Simulation summary

PBEsol predicts that SrPdTe (I41md) has a G$_{VRH}$ of 23.09 GPa, an isotropic Young's modulus in the Voigt–Reuss–Hill (VRH) scheme of 61.77 GPa, a C$_{11}$ of 93.28 GPa, a C$_{12}$ of 36.11 GPa, a C$_{13}$ of 48.92 GPa and a C$_{33}$ of 129.2 GPa.
HSE06 gives Hg$_2$Zn$_2$S$_3$Te (P3m1) an atomic volume of 25.0 Å³/atom.